Calculated properties

PET-MAD-S 1.6 (machine-learned potential) run on ZnMg₃O₄ (P3m1) finished: mean atomic volume = 11.8 Å³ per atom
r2SCAN+D4 run on Cu₄Ca₄SbAs₃ (I4mm) finished: mean atomic volume = 20.1 Å³ per atom
LDA run on Ni₄CoMn (Pmm2) (remark: doubtful) finished: mean atomic volume = 10.0 Å³ per atom
Tersoff (force field) run on Ge2Si (P-3m1) finished: mean atomic volume = 21.7 Å³ per atom